Co1 Nb6 Rh1 (P-4m2, No. 115)
functional: MACE-MPA-0 (machine-learned potential)
bulk modulus: 196 GPa

Bi1 S3 Sc4 (Pmmm, No. 47)
functional: MACE-MPA-0 (machine-learned potential)
bulk modulus: 77 GPa

TiNb2AlC2 (P63/mmc)
functional: r2SCAN meta-GGA
bulk modulus: 201 GPa

Ga1 In6 Sr2 (P-3m1, No. 164)
functional: DFT (PBEsol)
bulk modulus: 42 GPa